| compound | symmetry | method | bulk modulus [GPa] |
|---|---|---|---|
| Cd2HgSeTe2 | Cm | Stillinger-Weber (force field) | 46 |
| Sc$_{5}$SbAs$_{3}$S | Imm2 | MACE-MPA-0 (machine-learned potential) | 78 |
| cesium magnesium phosphide (Cs$_{4}$MgP$_{2}$) | R$\bar{3}$m | PET-OMAD-S+D3(BJ) (machine-learned potential) | 15 |
| rubidium mercury tin iodide (Rb$_{2}$Hg$_{2}$SnI$_{4}$) | I4/mmm | MACE-MPA-0 (machine-learned potential) | 13 |